According to HSE06@PBE, a sheet of BiSbSe2Te [R3m] (3 layers) has an ionization energy of 5.45 eV. According to revPBE, Cs3RbBr2I2 [I4mm] has a volume per atom of 50.0 Å³ per atom. According to Tersoff (force field), the (11-20) CSi3 surface [R3m] (t_film = 4.9 Å) has a surface energy γ of 1.11 J/m^2. At the HSE06@PBE level, the (0 0 1) surface of anhydrous sodium sulfate (V) (t_film = 6.2 Å) shows an EA of 2.05 eV. At the r2SCAN level, a (101) film of PdZn (about 9 Å thick) shows a density of states within about 0.2 eV of the Fermi energy of 0.314 states/eV per atom. According to PBE, the (1 1 0) Hf2VRh surface [P4/mmm] (t_film = 6.8 Å) has a density of states within about 0.2 eV of the Fermi energy of 1.551 states/eV per atom. According to PET-OMat-S (machine-learned potential), neutral tin on the selenium site in TiSn2Se6 [R-3] (36-atom cell, μi = μi(pure element)) (remark: doubtful: it includes the strain energy of another functional's geometry) has a ΔEf of 0.08 eV. According to PBE, the (10-10) 3R-silver chromite surface (t_film = 4.4 Å) (remark: not the ground state) has a work function of 4.42 eV.